Within r²SCAN, SiC (C2/m) is found to have a modulus of rigidity (Hill average) of 168.3 GPa, a VRH Young's modulus of 394.5 GPa, a Poisson's ratio (Voigt–Reuss–Hill average) of 0.172, an isotropic aggregate V$_{P}$ of 11.75 km/s and a transverse wave speed c$_{T}$ in a polycrystalline solid of 7.396 km/s. Measurements on SiC (6H, P63mc) find a Young's modulus of 442 GPa (ceramic, 298 K, hot-pressed SiC-N grade, minor sintering additives, about 0.6 wt% O). Measurements on SiC (phase not stated) find a longitudinal speed of sound of 13.06 km/s and a transverse speed of sound of 7.52 km/s (ceramic, 293 K, sintered). Measurements on SiC (α, P63mc) find a shear modulus of 197 GPa and a Poisson's ratio of 0.16 (ceramic, sintered).